Computed values

[r²SCAN+rVV10] I41/amd Sn(101) on Pnma PtSi(011), fit 2: work of separation = 1.72 J/m², shortest distance across = 2.74 Å, contact potential = -0.566 eV